Calculations on LaFeIrGa2 (I-4m2) with DFT-r2SCAN yield an enthalpy of formation of -0.55 eV/atom.
With DFT-PBEsol, we obtain for Cu2CoAl3 (P4/mmm) an enthalpy of formation of -0.35 eV/atom.
With PET-MAD-S 1.6+D3(BJ) (machine-learned potential), we obtain for CClN (R3m) an enthalpy of formation of 0.27 eV/atom.
Calculations on CaTaNO2 (Imma) with DFT-HSE06 yield an enthalpy of formation of -2.44 eV/atom.
Calculations on Lu3AlO6 (Cmc2_1) with rSCAN (remark: doubtful: it includes the strain energy of another functional's geometry) yield an enthalpy of formation of -3.77 eV/atom.
Calculations on Ta2B (I4/mcm) with DFT-HSE06 yield an enthalpy of formation of -0.64 eV/atom.
With SevenNet-0 (machine-learned potential), we obtain for Bi4Ta2O11 (P-1) an enthalpy of formation of -2.00 eV/atom.
Calculations on TiZrSnS6 (R-3) (R-3 order with 0% unlike pairs) with rev-vdW-DF2 yield an enthalpy of formation of -1.17 eV/atom.
Calculations on PbHgTe2 (Amm2) with MS-PBEl (remark: doubtful: it includes the strain energy of another functional's geometry) yield an enthalpy of formation of -0.11 eV/atom.
With DFT (LDA), we obtain for K2PbBr6 (I4/m) an enthalpy of formation of -1.36 eV/atom.
Calculations on Cu2ZnSi2 (C2/m) with RPA@r²SCAN yield an enthalpy of formation of 0.13 eV/atom.
Calculations on ZnPbSn4N2 (P-6m2) with PET-OMat-S (machine-learned potential) (remark: doubtful: it includes the strain energy of another functional's geometry) yield an enthalpy of formation of 0.31 eV/atom.